DFT results

compound  space group  system  theory  remark  average volume per atom [A^3/atom]
InLiSeTe  No. 24  (001) in-plane biaxial strain of -0.75%  MACE-MPA-0 (machine-learned potential)  -  30
TiCo2Al  P4/mmm  -1.5% uniaxial strain along [001]  r2SCAN meta-GGA  -  12
Al4Zn4Ni4Y  No. 139  -  DFT (PBE)  -  14
Ti3SrBa2O9  No. 123  -  rigid-ion Morse (force field)  -  13
NiFe5O8  No. 166  -  MACE-MPA-0 (machine-learned potential)  not the ground state  11
BaSrTi2O6  Fm-3m  +0.8% uniaxial strain along [001]  rigid-ion Morse (force field)  -  12
SnMgAs2  No. 160  under uniaxial strain of +0.75% in the [11-20] direction  DFT (PBEsol)  -  28
NiCo2IrGe4  No. 123  -  PET-OMat-S (machine-learned potential)  -  13